{"compound": "bare wurtzite ZnO(10-10)", "system": "surface Zn atom (bonded to 3 O, and to Cl of the adsorbate; level with the adsorbate-free surface's top heavy atom; one of 2 alike) beside the adsorbed product of the step MoO2Cl2 → MoO2Cl* + Cl*, coverage 0.75 per nm²", "method": "HSE06 ΔSCF on r²SCAN+rVV10 geometries", "remark": "its lab check passed, but had no case like this; its calibration, in a metal, may not carry over; the product may have lower forms", "binding energy Eb of the zinc 2p3/2 level with respect to the vacuum level of the surface without adsorbates (calibrated to one measured line) [eV]": 1027.07}
{"compound": "bare a-InGaZnO4 surface", "system": "surface Zn atom (bonded to 3 O, and to C and Zn of the adsorbate; 1.4 Å below the adsorbate-free surface's top heavy atom) beside intact adsorbed ZnEt2, coverage 0.86 per nm²", "method": "r²SCAN ΔSCF on r²SCAN+rVV10 geometries", "remark": "its lab check passed, but had no case like this; one small patch, and a learned potential made the glass; its calibration, in a metal, may not carry over; at best metastable, as a reacted form is lower", "binding energy Eb of the zinc 2p3/2 level with respect to the vacuum level of the surface without adsorbates (calibrated to one measured line) [eV]": 1027.38}